DFT results

At the DFT-HSE06 level, Na3AgLi4S4 (space group P-43m) (remark: doubtful: it includes the strain energy of another functional's geometry) shows an E$_{mix}$ (ref. NaLiS and AgLiS, both F$\bar{4}$3m) of 0.510 meV atom⁻¹.

According to DFT-PBEsol, the (0001) surface of corundum-type In2O3 (space group R-3c) (14.6 Å film) has a VBM depth below vacuum of 6.42 eV. When In2O3 (Ia-3) is measured, the ionisation energy is 8.15 eV.

At the DFT-PBEsol level, a 2D sheet of Al$_2$Ga$_4$Se$_5$S shows a calculated band gap E$_g$ of 2.22 eV.

According to RPBE, neutral C on the N site in Cs$_2$FeCdC$_6$N$_6$ (space group No. 225) (supercell of 32 atoms) has a total magnetic moment per cell of 1 μB and a largest local spin magnetic moment μ$_{spin}$ of 0.659 μB.

According to PET-OMat-S+D3(BJ) (machine-learned potential), a neutral Sc vacancy (site 2 of 3) in YSc$_3$InN$_5$ (space group No. 8) (relative to the pure elements, supercell of 30 atoms) has an E$_{form}$ of 9.45 eV.

At the RPBE+D3 level, a 2D sheet of BiSbSeTe$_2$ (space group No. 160) (2-layer-thick film) (remark: doubtful) shows an electron affinity χ of 4.38 eV.

According to DFT-HSE06, a sheet of VMoO5 (space group P4/n) (1 layer) (remark: doubtful: this k-mesh is coarse for a metal) has a VBM depth below vacuum of 7.72 eV.

According to DFT-PBEsol, a TiW$_2$(0001) slab (space group No. 164) (16.5-Å-thick slab) has a D(E) averaged from about 0.2 eV below to about 0.2 eV above E$_F$ of 1.006 states/eV per atom.

According to PET-OMat-S (machine-learned potential), ordered Ta$_{0.5}$Nb$_{0.5}$C (space group No. 174) (remark: doubtful: the cell's symmetry or starting geometry may have kept it from a lower structure) has an incompressibility of 252 GPa.

According to DFT-PBE, a neutral Se vacancy (next to 1 Cu and 3 In) in CuInSe$_2$ (space group No. 156) (supercell of 36 atoms) has an average outward breathing displacement of the defect's nearest neighbours of -0.227 angstrom and a greatest distance moved by any host atom of 0.482 angstrom.

According to PBE+D3(BJ), ScSb3Se4Te2 (space group Cm) has a calculated widest band gap in the vicinity of the Fermi level of 0.468 eV and a calculated energy gap between occupied and unoccupied states of 0.468 eV.

According to DFT (LDA), beta-Sn (space group I41/amd) has a D(E) averaged from about 0.2 eV below to about 0.2 eV above E$_F$ of 0.507 states/eV per atom and an average electron speed at the Fermi level of 12.30 10⁵ m/s.

According to MEAM (force field), D03-ordered Fe$_3$Al has a V/N of 11.9 Å³/atom.

According to DFT-r2SCAN, a P-on-Se substitution (next to 2 Ge and 1 Sn) in ordered Sn$_{0.5}$Ge$_{0.5}$Se$_2$ (space group No. 10) (sublattice concentration 1/16) (remark: doubtful: it includes the strain energy of another functional's geometry) has a substitution energy E$_{sub}$ of 1.89 eV.

According to optB88-vdW, a neutral H interstitial in cubic Li$_2$S (supercell of 48 atoms) has a total magnetic moment per cell of 1 μB.

At the DFT (LDA) level, a 2D sheet of 1T-SnSe$_2$ (4-layer-thick film) shows an electron affinity χ of 5.54 eV. In experiments on SnSe2 (P-3m1), the electron affinity is 5.18 eV (n-type).

According to DFT-PBEsol, an IrCo$_3$Ru$_2$(10$\bar{1}$0) slab (space group No. 164) (4.5-Å-thick slab) has an electron work function of 4.73 eV.

At the PET-MAD-S 1.6 (machine-learned potential) level, a neutral Mg-on-Cu antisite in Mg3Cu3As4 (space group P-43m) (40-atom cell, from the pure elements) shows an E$_{form}$ of -0.82 eV.

At the DFT (LDA) level, a 2D sheet of ordered In$_{0.5}$Ga$_{0.5}$Se (space group No. 160) (2-layer-thick film) (remark: doubtful) shows a VBM depth below vacuum of 5.60 eV.

At the HSE06@PBE level, ordered HfGe$_{0.5}$Si$_{0.5}$O$_4$ (space group No. 82) shows a calculated widest band gap in the vicinity of the Fermi level of 6.376 eV and a calculated energy gap between occupied and unoccupied states of 6.376 eV.

According to DFT-PBEsol, Ge substituting for Ga in zinc-blende GaP (space group F-43m) (1 in 16) has a calculated widest band gap in the vicinity of the Fermi level of 0.999 eV and a calculated energy gap between occupied and unoccupied states of 0.000 eV. As measured, undoped GaP (F-43m) has a band gap of 2.26 eV (approximate).

According to DFT-PBE, a NaLaGa$_8$(010) slab (space group No. 12) (6.6-Å-thick slab) has a γ$_{surf}$ of 0.64 J m-2.

According to RPBE, a neutral N vacancy (site 2 of 8) in GeSi$_2$N$_4$ (space group No. 6) (supercell of 28 atoms) (remark: doubtful: the moment doesn't fit the electron count, so bands are partly filled on this k-mesh) has a total magnetic moment per cell of 0.586 μB and a largest local spin magnetic moment μ$_{spin}$ of 0.154 μB.

According to DFT-r2SCAN, Si has a VRH shear modulus G of 69.18 GPa, a polycrystalline Young's modulus (Hill) of 167.8 GPa, an elastic tensor component C$_{11}$ of 168.4 GPa, an elastic tensor component C$_{12}$ of 61.80 GPa, an elastic tensor component C$_{44}$ of 82.39 GPa and a Poisson's ratio ν$_H$ in the Hill approximation of 0.213. When it is measured, the shear modulus is 64.1 GPa, the Young's modulus is 160 GPa (diamond), the C11 is 165.7 GPa (single crystal, 293 K, ultrasonic), the C12 is 63.94 GPa (diamond, single crystal), the C44 is 80 GPa (cubic, single crystal, 298 K, adiabatic) and the Poisson's ratio is 0.28 (diamond cubic, 300 K, (100) orientation).